Calculated properties

Task: estimate the HSE06 ΔSCF on r2SCAN+rVV10 geometries result for a surface Al atom (bonded to 3 O, and to F of the adsorbate; 0.4 Å above the adsorbate-free surface's top heavy atom) beside reacted SF4 (split into F3S (on O) and F (on Al)) on clean (0001) face of Al$_{2}$O$_{3}$ in the alpha phase (areal coverage of 0.73 per square nanometer) (remark: its lab check passed, but had no case like this; other products may be lower).
Answer: core-level Al 2p3/2 binding-energy shift (relative to the substrate's own line) -0.60 eV